Calculated properties

VCo₃Pt₁₂ (space group P4/mmm) was studied in r2SCAN meta-GGA, where its enthalpy of formation equals -0.2 eV atom⁻¹.
Within r2SCAN meta-GGA, FeCoB (space group Fmmm) is found to have an unscreened Drude plasma frequency ħω_p of 4.56 eV, an energy of the lowest plasmon mode of 23.77 eV, a plasmonic FOM (−Re ε/Im ε) at 633 nm of 0.11, a total solar absorptance of an opaque surface of 40 %, a VLT (10 nm film) of 23 % and an energy width ΔE of the hyperbolic window of 0.00 eV.